First-principles data

PET-OMAD-S+D3(BJ) (machine-learned potential) run on Al4SeS3Te2 [Cm, monoclinic] finished: polycrystalline transverse sound velocity = 2.406 km s⁻¹, Debye temperature from elastic constants = 273.9 K
PET-OMat-S (machine-learned potential) run on Nb4Ag3AuIn4 intermetallic [Imm2, orthorhombic] finished: polycrystalline transverse sound velocity = 2.021 km s⁻¹, Debye temperature from elastic constants = 251.7 K
SevenNet-l3i5 (machine-learned potential) run on rubidium manganese chromium sulfide (RbMn2Cr3S8) [Cm, monoclinic] finished: polycrystalline transverse sound velocity = 2.545 km s⁻¹, Debye temperature from elastic constants = 312.2 K
r2SCAN meta-GGA run on Nb3AgHg intermetallic [Fmm2, orthorhombic] finished: polycrystalline transverse sound velocity = 2.243 km s⁻¹, Debye temperature from elastic constants = 284.2 K
GGA-PBEsol run on MgHg2S3 [Cmc21] finished: polycrystalline transverse sound velocity = 1.652 km s⁻¹, Debye temperature from elastic constants = 191.2 K
r2SCAN meta-GGA run on Hf4PdPtNi2Si4 [Pm] finished: polycrystalline transverse sound velocity = 2.822 km s⁻¹, Debye temperature from elastic constants = 363.1 K
GGA-PBEsol run on BaCaCdPAs [Cmc21] finished: polycrystalline transverse sound velocity = 2.429 km s⁻¹, Debye temperature from elastic constants = 268.5 K
GGA-PBEsol run on LaSc3O6 [R3] finished: polycrystalline transverse sound velocity = 3.807 km s⁻¹, Debye temperature from elastic constants = 545.9 K
EAM (force field) run on Cu7Au intermetallic [P-6m2, hexagonal] finished: polycrystalline transverse sound velocity = 2.005 km s⁻¹, Debye temperature from elastic constants = 291.3 K
DFT-LDA run on Y2S2Se [Immm] finished: polycrystalline transverse sound velocity = 2.585 km s⁻¹, Debye temperature from elastic constants = 291.1 K
MACE-MPA-0 (machine-learned potential) run on indium hafnium tin oxide (In4HfSn2O12) [P1, triclinic] finished: polycrystalline transverse sound velocity = 2.916 km s⁻¹, Debye temperature from elastic constants = 418.8 K
PET-MAD-S 1.6 (machine-learned potential) run on hafnium zirconium gallium silicide (Hf2Zr2GaSi) [C2, monoclinic] finished: polycrystalline transverse sound velocity = 2.777 km s⁻¹, Debye temperature from elastic constants = 339.7 K
PET-OMAD-S (machine-learned potential) run on Cu4Si2Se5S [Cm, monoclinic] finished: polycrystalline transverse sound velocity = 2.415 km s⁻¹, Debye temperature from elastic constants = 298.5 K
SevenNet-0+D3(BJ) (machine-learned potential) run on Ti3Ni2Pt2Bi4 intermetallic [C2, monoclinic] finished: polycrystalline transverse sound velocity = 1.398 km s⁻¹, Debye temperature from elastic constants = 171.5 K
GGA-PBEsol run on BeCd4Te5 [Imm2] finished: polycrystalline transverse sound velocity = 1.706 km s⁻¹, Debye temperature from elastic constants = 180.5 K
MACE-MPA-0 (machine-learned potential) run on Cs2KRbMg2Cd2Sb4 [Fmm2] finished: polycrystalline transverse sound velocity = 1.589 km s⁻¹, Debye temperature from elastic constants = 158.6 K
GGA-PBEsol run on MoFe4 intermetallic [I4/m, tetragonal] finished: polycrystalline transverse sound velocity = 3.300 km s⁻¹, Debye temperature from elastic constants = 482.8 K
GGA-PBEsol run on Zr4VCN4 [I4mm, tetragonal] finished: polycrystalline transverse sound velocity = 4.750 km s⁻¹, Debye temperature from elastic constants = 696.5 K
PET-MAD-S 1.6 (machine-learned potential) run on TiCu2Ag2Al intermetallic [Amm2, orthorhombic] finished: polycrystalline transverse sound velocity = 2.234 km s⁻¹, Debye temperature from elastic constants = 305.9 K
Stillinger-Weber (force field) run on Cd6Te4SSe [Cm, monoclinic] finished: polycrystalline transverse sound velocity = 2.016 km s⁻¹, Debye temperature from elastic constants = 212.5 K
r2SCAN meta-GGA run on Hg2Zn3CdS2Se4 [P1] finished: polycrystalline transverse sound velocity = 1.879 km s⁻¹, Debye temperature from elastic constants = 215.9 K
PET-MAD-S 1.6 (machine-learned potential) run on Au5Ga2SnPb [Cm] finished: polycrystalline transverse sound velocity = 1.128 km s⁻¹, Debye temperature from elastic constants = 138.1 K
SevenNet-l3i5 (machine-learned potential) run on NbVNi6 intermetallic [P-6m2, hexagonal] finished: polycrystalline transverse sound velocity = 2.444 km s⁻¹, Debye temperature from elastic constants = 362.4 K
PET-OMat-S (machine-learned potential) run on manganese chromium cobalt germanide (MnCr3Co4Ge4) [C2/m, monoclinic] finished: polycrystalline transverse sound velocity = 2.872 km s⁻¹, Debye temperature from elastic constants = 415.4 K
MACE-MPA-0 (machine-learned potential) run on Mo4Rh8Co3Ni [Cm] finished: polycrystalline transverse sound velocity = 3.472 km s⁻¹, Debye temperature from elastic constants = 483.2 K
r2SCAN meta-GGA run on Y2ScHf3Ir6 intermetallic [Immm, orthorhombic] finished: polycrystalline transverse sound velocity = 1.616 km s⁻¹, Debye temperature from elastic constants = 207.7 K
PET-OMat-S (machine-learned potential) run on indium gold bismuth antimonide (In4Au8BiSb3) [Fmm2, orthorhombic] finished: polycrystalline transverse sound velocity = 1.107 km s⁻¹, Debye temperature from elastic constants = 129.1 K
MACE-MPA-0 (machine-learned potential) run on barium hafnium zirconium oxide (Ba3HfZrO7) [Cmcm, orthorhombic] finished: polycrystalline transverse sound velocity = 3.128 km s⁻¹, Debye temperature from elastic constants = 407.7 K
r2SCAN meta-GGA run on Cu3Al2GaTe6 [P31m] finished: polycrystalline transverse sound velocity = 2.001 km s⁻¹, Debye temperature from elastic constants = 220.6 K
GGA-PBEsol run on Sc2TaCo3 [P4/mmm] finished: polycrystalline transverse sound velocity = 2.604 km s⁻¹, Debye temperature from elastic constants = 355.8 K
MACE-MPA-0 (machine-learned potential) run on Zr5Ta3Co2Ni2 [Cm] finished: polycrystalline transverse sound velocity = 2.097 km s⁻¹, Debye temperature from elastic constants = 272.1 K
GFN1-xTB (tight binding) run on Ga2Al2PSbAs2 [Pm, monoclinic] finished: polycrystalline transverse sound velocity = 2.538 km s⁻¹, Debye temperature from elastic constants = 295.1 K